Simulation summary

YCuO₃ (R-3c) by HSEsol → theoretical band gap Eg 0.00 eV
Pd2Ni4ZnCd5 (I4/mmm), at 4.5 GPa by PET-OMAD-S (machine-learned potential) → softest optical mode frequency at q = 0 (negative if unstable) 80.14 cm^-1